Formula & Symmetry & Method & Remark & Result \\
\hline
MgZr5Co6 & Immm & r2SCAN meta-GGA & - & elastic constant C11 227 GPa; elastic constant C12 76.2 GPa; elastic constant C13 85.1 GPa; elastic constant C22 229 GPa; elastic constant C23 78.7 GPa; elastic constant C33 224 GPa \\
TiMnFe2Ir2Al2 & C2, no. 5 & r2SCAN meta-GGA & - & elastic constant C44 130 GPa; elastic constant C55 126 GPa; elastic constant C66 139 GPa; elastic constant C15 3.9 GPa; elastic constant C25 0.4 GPa; elastic constant C35 5.4 GPa \\
Y2MgF8 & C2/m, no. 12 & r2SCAN meta-GGA & - & elastic constant C46 16.9 GPa \\
Sr3GaN3 & P6_3/m, no. 176 & r2SCAN meta-GGA & - & elastic constant C11 120 GPa; elastic constant C12 32.3 GPa; elastic constant C13 42.8 GPa; elastic constant C33 133 GPa; elastic constant C44 38.6 GPa \\
BaSn4(PO4)6 & R-3, no. 148 & r2SCAN meta-GGA & - & elastic constant C11 112 GPa; elastic constant C12 17.1 GPa; elastic constant C13 54.0 GPa; elastic constant C33 180 GPa; elastic constant C44 65.9 GPa; elastic constant C14 -8.2 GPa \\
Pb2UTeO8 & P2_1/c, no. 14 & r2SCAN meta-GGA & - & elastic constant C46 2.5 GPa \\
Cu6Zn2Ga & C2/m & r2SCAN meta-GGA & - & elastic constant C46 -4.8 GPa \\
Y2Rh4Cu2B & I4/mmm & r2SCAN meta-GGA & - & elastic constant C11 281 GPa; elastic constant C12 83.0 GPa; elastic constant C13 122 GPa; elastic constant C33 234 GPa; elastic constant C44 53.3 GPa; elastic constant C66 53.0 GPa \\
BiScS2 & C2/c, no. 15 & r2SCAN+rVV10 & - & elastic constant C46 -3.9 GPa \\
BaAgGe & Imm2, no. 44 & r2SCAN meta-GGA & - & elastic constant C11 95.2 GPa; elastic constant C12 26.6 GPa; elastic constant C13 35.8 GPa; elastic constant C22 69.1 GPa; elastic constant C23 31.2 GPa; elastic constant C33 56.5 GPa \\
C4H5AgN4S2 & P-1 & r2SCAN+rVV10 & - & elastic constant C24 4.8 GPa; elastic constant C25 -3.7 GPa; elastic constant C26 0.3 GPa; elastic constant C34 -4.0 GPa; elastic constant C35 0.5 GPa; elastic constant C36 -1.4 GPa \\
DyBi2O4I & P4/mmm & r2SCAN meta-GGA & - & elastic constant C11 169 GPa; elastic constant C12 83.7 GPa; elastic constant C13 33.6 GPa; elastic constant C33 84.9 GPa; elastic constant C44 28.2 GPa; elastic constant C66 82.5 GPa \\
CoMnO4 & Pmc2_1, no. 26 & r2SCAN+U+rVV10 & - & elastic constant C44 11.9 GPa; elastic constant C55 13.0 GPa; elastic constant C66 118 GPa \\
Na5Nd4Si4O16F & I-4 & r2SCAN meta-GGA & - & elastic constant C16 0.7 GPa \\
C34H32CoN6O6 & P-1, no. 2 & r2SCAN+rVV10 & - & elastic constant C11 27.4 GPa; elastic constant C12 13.7 GPa; elastic constant C13 16.1 GPa; elastic constant C22 24.7 GPa; elastic constant C23 19.0 GPa; elastic constant C33 37.0 GPa \\
C14H6Cl2CuN2O8 & P-1 & r2SCAN+rVV10 & - & elastic constant C11 24.9 GPa; elastic constant C12 11.6 GPa; elastic constant C13 8.5 GPa; elastic constant C22 23.1 GPa; elastic constant C23 9.2 GPa; elastic constant C33 36.0 GPa \\
Fe2NbS3 & P2_1/m, no. 11 & r2SCAN+rVV10 & - & elastic constant C46 27.7 GPa \\
YSi2 & P6/mmm & r2SCAN meta-GGA & elastically unstable & elastic constant C11 104 GPa; elastic constant C12 130 GPa; elastic constant C13 53.5 GPa; elastic constant C33 141 GPa; elastic constant C44 52.9 GPa \\
CaCu4Ag8 & I4/mmm, no. 139 & r2SCAN meta-GGA & - & elastic constant C11 163 GPa; elastic constant C12 65.6 GPa; elastic constant C13 75.7 GPa; elastic constant C33 151 GPa; elastic constant C44 24.3 GPa; elastic constant C66 26.5 GPa \\
Zr13Ti2 & P-1, no. 2 & r2SCAN meta-GGA & - & elastic constant C44 55.9 GPa; elastic constant C55 52.1 GPa; elastic constant C66 59.2 GPa; elastic constant C14 2.4 GPa; elastic constant C15 -0.8 GPa; elastic constant C16 -1.3 GPa \\
Ba3SrBiO6 & R-3, no. 148 & r2SCAN meta-GGA & - & elastic constant C11 120 GPa; elastic constant C12 55.5 GPa; elastic constant C13 46.0 GPa; elastic constant C33 173 GPa; elastic constant C44 34.2 GPa; elastic constant C14 5.2 GPa \\
Sc4RhCu2In & R-3m, no. 166 & r2SCAN meta-GGA & - & elastic constant C11 151 GPa; elastic constant C12 84.7 GPa; elastic constant C13 57.7 GPa; elastic constant C33 183 GPa; elastic constant C44 38.1 GPa; elastic constant C14 -7.2 GPa \\
AgZn2Al3 & Cmc2_1, no. 36 & r2SCAN meta-GGA & - & elastic constant C44 29.8 GPa; elastic constant C55 42.8 GPa; elastic constant C66 55.1 GPa \\
Ca2Ag2In & P4/mbm & r2SCAN meta-GGA & - & elastic constant C11 61.9 GPa; elastic constant C12 39.8 GPa; elastic constant C13 39.4 GPa; elastic constant C33 50.3 GPa; elastic constant C44 25.9 GPa; elastic constant C66 23.6 GPa \\
Zr6GaBi2 & P-62m, no. 189 & r2SCAN meta-GGA & - & elastic constant C11 188 GPa; elastic constant C12 81.1 GPa; elastic constant C13 75.1 GPa; elastic constant C33 139 GPa; elastic constant C44 63.2 GPa \\
Ag5Ni2F12 & C2/m, no. 12 & r2SCAN+U & - & elastic constant C11 97.8 GPa; elastic constant C12 56.9 GPa; elastic constant C13 33.2 GPa; elastic constant C22 111 GPa; elastic constant C23 34.9 GPa; elastic constant C33 58.7 GPa \\
CaZr2Pd9 & P4/mmm, no. 123 & r2SCAN meta-GGA & - & elastic constant C11 225 GPa; elastic constant C12 118 GPa; elastic constant C13 113 GPa; elastic constant C33 217 GPa; elastic constant C44 80.5 GPa; elastic constant C66 89.7 GPa \\
MnMo2O8 & P-1 & r2SCAN+U+rVV10 & - & elastic constant C45 -4.4 GPa; elastic constant C46 8.9 GPa; elastic constant C56 -1.6 GPa \\
Ba4PdCuZn2 & P-6m2, no. 187 & r2SCAN+rVV10 & - & elastic constant C11 29.6 GPa; elastic constant C12 19.6 GPa; elastic constant C13 9.4 GPa; elastic constant C33 19.0 GPa; elastic constant C44 3.9 GPa \\
Fe2(NH3)10OCl4·8NH3 & P-1, no. 2 & r2SCAN+U+rVV10 & - & elastic constant C24 -0.8 GPa; elastic constant C25 0.4 GPa; elastic constant C26 2.3 GPa; elastic constant C34 0.1 GPa; elastic constant C35 1.1 GPa; elastic constant C36 1.0 GPa \\
Cd2Mn3O8 & C2/m, no. 12 & r2SCAN+U & - & elastic constant C46 -7.9 GPa \\
Sm-211 (BaSm2CuO5) & - & r2SCAN meta-GGA & - & elastic constant C11 228 GPa; elastic constant C12 82.3 GPa; elastic constant C13 85.5 GPa; elastic constant C22 269 GPa; elastic constant C23 70.5 GPa; elastic constant C33 175 GPa \\